Crystal & Symmetry & Case & Functional & Remark & Result \\
\hline
gaseous NiF3 & - & name: nickel trifluoride & binary-encounter-Bethe (BEB) theory on Hartree-Fock orbitals with an ωB97M-V threshold & not checked against measurements; its ionization threshold is unsure; Hartree-Fock's electronic state may differ from DFT's & peak total electron-impact ionization cross section 5.36 Å²; electron energy at the peak of the ionization cross section 130 eV \\
gas-phase reaction WI3 → WI2 + I & - & - & CCSD(T)//PBE0-D3(BJ) & - & bond dissociation enthalpy at 298 K 293.2 kJ/mol \\
hydroxylated rutile SnO$_{2}$ (110) surface with terminal and bridging OH densities of 4.7 and 4.7 nm⁻² respectively & - & reaction O-Sn(NMe2)3* → O-SnH(NMe2)2* + MeN=CH2 (β-hydride elimination; following O-H* + Sn(NMe2)4 → O-Sn(NMe2)3* + HNMe2; the grafted Sn is bonded to one O and one OH of the surface), 1.29 nm² cell & rev-vdW-DF2//r2SCAN+rVV10 & not checked against measurements; sensitive to the slab's thickness & reaction energy (to the separated products, at the best site found) 1.08 eV \\
hydrogen-passivated Si(100)-2×1 surface with one H bonded to each dimer Si atom & - & reaction Si-H* + TaCl5 → Si-TaCl4* + HCl (ligand exchange on a hydrogen-ended surface), 1.18 nm² cell & r2SCAN+rVV10 & - & H-Cl distance at the transition state (a bond that the reaction forms) 1.39 Å; Ta-Si distance at the transition state (a bond that the reaction forms) 2.78 Å; Si-H distance at the transition state (a bond that the reaction breaks) 2.06 Å; Ta-Cl distance at the transition state (a bond that the reaction breaks) 2.80 Å \\
amorphous SiO2 with 4.1 OH per nm² & - & band of the Si-O stretch of OH bonded to Si (mixed with the motion of the slab's own bonds; the lower in wavenumber of 2 such; 2 modes per cell) at the reacting site before the step O-H* + O-HfCl3* → (O)2HfCl2* + HCl (earlier: HfCl4 binds at O-H and loses Cl as HCl), 1.5 nm² cell & rev-vdW-DF2 & not checked against measurements; one small patch, and a learned potential made the glass & infrared intensity (per cell, field normal to the surface) 54 km/mol \\
LuRuB$_{4}$ & Pbam & r2SCAN structure, axes c < a < b & HSE06 + Boltzmann transport with a constant mean free path & not checked against measurements & transverse orbital magnetoresistance Δρ/ρ (averaged over three axes, with field times mean free path at 100 T nm) 1.1 %; transverse orbital magnetoresistance Δρ/ρ (averaged over three axes, with field times mean free path at 1000 T nm) 39 %; longitudinal orbital magnetoresistance Δρ/ρ (averaged over three axes, with field times mean free path at 100 T nm) 0.29 %; longitudinal orbital magnetoresistance Δρ/ρ (averaged over three axes, with field times mean free path at 1000 T nm) 5.5 % \\
interstitial N atom in the subsurface layers of the Al/Ni-terminated NiAl(110) slab & - & 1.4 N atoms/nm², most stable site up to 2.15 Å deep & rev-vdW-DF2 & - & largest displacement of a host atom 0.59 Å; strain energy of the host lattice 0.92 eV \\
bare, unpassivated (110) RuAl & - & C atom (in CH3AlCl; bonded to 3 H and Al) of reacted AlMeCl2 (split into CH3AlCl (on Ru) and Cl (on Al and Ru)), coverage 1.00 per nm² & r2SCAN ΔSCF on r2SCAN+rVV10 geometries & its lab check passed, but had no case like this; other products may be lower & core-level C 1s binding energy (from the Fermi level, calibrated to one measured line) 283.09 eV \\
2H-MoTe$_{2}$ & - & germanium on the tellurium site & hybrid DFT (HSE06) & a charge may not be stable; a lower state may be missing; a further charge may be stable & lowest stable charge -1 e \\
reaction ZnClI(g) → ZnI(g) + Cl(g) & - & - & CCSD(T)//ωB97X-D3(BJ) & not checked against measurements & bond dissociation energy at 0 K 4.39 eV \\
the gas-phase dissociation LuO → Lu + O & - & - & CCSD(T)//ωB97X-D3(BJ) & not checked against measurements; includes a large, rough spin-orbit shift; an atom's spin-orbit lowering may be too small & bond dissociation energy at 0 K 6.70 eV \\
amorphous In-Ga-Zn oxide (In:Ga:Zn = 10:1:1) & - & O atom (bonded to 3 In and 1 Zn; 2.84 Å from the defect) at an O vacancy (charge +2; the missing O was bonded to 3 In and 1 Zn; nearest metals Zn at 2.1 Å, In at 2.2 Å, In at 2.3 Å, In at 2.3 Å and Ga at 3.4 Å) & DFT (r2SCAN) & not checked against measurements; a learned potential made the glass; without the cell's charged background, about 0.2 eV higher per unit of positive charge; with the core hole its sign may differ & initial-state O 1s binding-energy shift (relative to its element's mean in the defect-free film) 0.19 eV; initial-state O 1s binding-energy shift (relative to the same atom without the defect) 0.33 eV \\
gaseous AuMe2(PMe3) & - & name: dimethyl(trimethylphosphine)gold & B2GP-PLYP-D3(BJ)//ωB97X-D3(BJ) & not checked against measurements & vertical ionization energy 6.15 eV; adiabatic ionization energy 5.75 eV; vertical electron affinity 0.49 eV; adiabatic electron affinity (the anion is in loosely held pieces) 1.88 eV \\
an adlayer of Me-amd on Ni(111) & - & 0.85 nm² cell, Me-amd: N,N'-dimethylacetamidinate & rev-vdW-DF2 & not checked against measurements; at best metastable in rev-vdW-DF2; a forced packing, past saturation & mean formation energy per adsorbate (4.7 per nm², against CH4(g), NH3(g) and H2(g)) 4.54 eV \\
AlMe3 adsorbed on hydroxylated bixbyite In2O3(111), with 3.4 bridging OH per nm² & - & coverage 0.56 per nm², intact & RPBE-D3//r2SCAN+rVV10 & not checked against measurements; counts from the monomer, though the vapour can be largely dimers; at best metastable, as a reacted form is lower in r2SCAN+rVV10 & adsorption energy (negative if bound) -1.59 eV \\
alpha-Al$_{2}$O$_{3}$ & R-3c & cobalt in an interstitial position, in its lowest form at each charge & DFT (r2SCAN) & not checked against measurements & transition level above valence band (+3/+2) 1.85 eV; pressure coefficient of the transition level's height above the valence band (+3/+2) -3 meV/GPa; pressure coefficient of the transition level's depth below the conduction band (+3/+2) 53 meV/GPa \\